First-principles data

Task: estimate the HSE06, on the structure from r2SCAN result for rock-salt SrSe [Fm-3m].
Answer: high-frequency dielectric constant (HSE06) 4.64
In experiments on it, the electronic permittivity is 4.9 (rock-salt).